DFT results

interface of ZnxMg1−xTe (x = 0.9375) with ZnxCd1−xSe (x = 0.1875) (substrate: GaSb(001)) / HSE06 + spin-orbit coupling / conduction band offset (Zn0.1875Cd0.8125Se relative to Zn0.9375Mg0.0625Te): -1.26 eV / valence band offset (Zn0.9375Mg0.0625Te relative to Zn0.1875Cd0.8125Se): 0.715 eV / calculated band gap Eg of Zn0.9375Mg0.0625Te: 1.99 eV / calculated band gap Eg of Zn0.1875Cd0.8125Se: 1.45 eV